Simulation summary

DFT (LDA) predicts that Sc2TlInSe4 (P2/m) (remark: doubtful: it includes the strain energy of another functional's geometry) has a ΔH_mix relative to ScInSe2 (R-3m) and ScTlSe2 (R-3m) of 0.567 meV atom⁻¹. hybrid DFT (HSE06) predicts that the point defect Al_Sn (next to 4 S and 2 Te) in Sn3PtS6Te2 (#8) (1 in 12) has a calculated maximum gap around the Fermi energy of 0.299 eV and a calculated energy of the lowest unoccupied state relative to the highest occupied state of 0.000 eV. mTASK predicts that a sheet of In2Ga4Te5Se (#8) (1 layer) (remark: doubtful) has an ionization energy of 5.21 eV. PET-MAD-S 1.6 (machine-learned potential) predicts that the point defect Sb_Te (site 2 of 4) in HgZn5Te6 (#146) (1 in 12) has a ΔE_sub of 1.41 eV. OFR2 gives the point defect Ga_Si (site 1 of 2) in TaSiC2 (#8) (1 in 12) a density of states within about 0.4 eV of the Fermi energy of 0.303 states/eV per atom. HSE06+D3(BJ) predicts that S substituting for O (2-fold site) in ZnP2O4H4 (Pmma) (1 in 16) (remark: doubtful: the cell isn't fully relaxed) has a ΔE_sub of 2.81 eV. r2SCAN+D3(BJ)-ATM predicts that the point defect Ag_Hg (site 1 of 2) in LiHg2AlSe4 (#82) (1 in 10) has a ΔE_sub of 1.10 eV. PBEsol+DMFT predicts that a neutral S interstitial in VSnS3Te (P3m1) (24-atom cell) has a largest local d moment surviving at long times in the paramagnet of 1.964 μB and a maximum instantaneous local moment of a d shell of 2.462 μB.